Calculated properties

transition-state theory on r2SCAN+rVV10 (no better than guessing on published processes) run on bare Ru(0001) surface relative to amorphous SiO2 with 4.1 OH nm⁻², initial uptake of tricarbonyl(trimethylenemethane)ruthenium after the inhibitor N,N-dimethylaniline (100 Pa; a full layer wherever it stays), precursor partial pressure 10 Pa (remark: this method missed its lab check on sticking probabilities; first steps on ideal surfaces, not a film's selectivity; one patch of a glass that a learned potential made; the reference surface relaxed to a lower form; the slab has a lower form; this approach missed its lab check on selectivity; uptake on Ru(0001) is rough) finished: log10 of the uptake rate ratio of Ru(0001) to SiO2 at 150 °C = -5.0